First-principles data

[r2SCAN+rVV10] α-cristobalite SiO2(101) surface with 4.9 single silanol groups per nm², band of the Si-O stretch of OH bonded to Si (mixed with the motion of the slab's own bonds; the lower in wavenumber of 2 such; one mode per cell) at the reacting site before the step O-HfCl3* + HCOOH → O-HfCl2(O2CH)* + HCl (earlier: HfCl4 binds at O-H and loses Cl as HCl), 1.6 nm² supercell (remark: such values missed their lab check in r2SCAN+rVV10): harmonic wavenumber = 930 cm-1, harmonic wavenumber with D in place of H = 908 cm-1